formula  space group  case  method  phonon thermal conductivity (κph) [W m-1 K-1]  κ_lat without phonon-isotope scattering [W m-1 K-1]  lattice thermal conductivity including grain-boundary scattering (100 nm grains) [W m-1 K-1]  thermal diffusivity α (lattice only) [mm²/s]  CV [MJ/(m³ K)]  heat-capacity-weighted relative anharmonic linewidth (% of phonon frequency)
BaLaCuSe3  Pnma, orthorhombic  at a temperature of 300 K  r2SCAN+rVV10  1.5  1.5  1.2  1.0  1.46  3.7